DFT results

| Crystal | Space group | Case | Functional | Remark | Result |
|---|---|---|---|---|---|
| Ga2Cd2TlKRb4Se8 | P2_1 | temperature: 300 | r2SCAN | - | r2SCAN-BTE phonon thermal conductivity at 300 K, maximised over all directions 0.36 W/m-K; isotopically pure average lattice thermal conductivity at 300 K (r2SCAN, BTE) 0.27 W/m-K; relative weight of four-phonon processes in the scattering of heat-conducting phonons at 300 K (r2SCAN Boltzmann transport) 17.0 %; mean free path above which phonons carry half of the heat at 300 K (Boltzmann transport, r²SCAN) 10.4 nm; phononic thermal conductivity κph parallel to the crystallographic a axis at 300 K from the BTE at the r2SCAN level 0.22 W/m-K; lattice thermal cond. κ_latt ∥ b (T = 300 K, r2SCAN, Boltzmann eq.) 0.36 W/m-K |
| MgNaSb | P4/nmm | temperature: 900, bands: hse06, carriers: holes, doping: 19 | phonons at Γ and the response to a field (r2SCAN+rVV10) | - | static dielectric constant εs (AMSET input) 14.8; effective polar optical phonon energy 21 meV |
| silicon sesquitelluride | P1 | temperature: 600, bands: hse06, carriers: electrons, doping: 19 | AMSET without the carriers' screening of phonons (r2SCAN's bands fitted to HSE06's, with spin-orbit coupling) | - | AMSET electron drift mobility at T = 600 K 4 cm² V⁻¹ s⁻¹; μe (AMSET, 600 K, second-best axis) 4 cm² V⁻¹ s⁻¹; relative contribution of polar optical phonons to electron scattering in the pure crystal at 600 K 86 %; inverse electron lifetime due to polar phonons in the impurity-free crystal at 600 K 116.8 per ps; electron mobility at n = 10¹⁹ cm⁻³ and 600 K (AMSET) 3 cm² V⁻¹ s⁻¹; AMSET n-type conductivity at 600 K for n = 10¹⁹ cm⁻³ 5 S/cm |
| YBiTe | P3m1 | - | r2SCAN+rVV10 | - | net magnetic moment μ 0.00 μB per atom |
| Cu2GeSb | P-6m2 | - | r2SCAN | - | enthalpy of formation 0.09 eV/atom |
| TaSn3Nd3PbO14 | P3_121 | - | r2SCAN | 4f moments left out | net magnetic moment μ 0.00 μB per atom |
| Cs3Bi2V3O12 | R3c | (0001) surface | r2SCAN | - | γ_surf 0.12 J m-2 |
| Ir2As | Fm-3m | (100)-oriented surface | r2SCAN | - | γ_surf 1.39 J m-2 |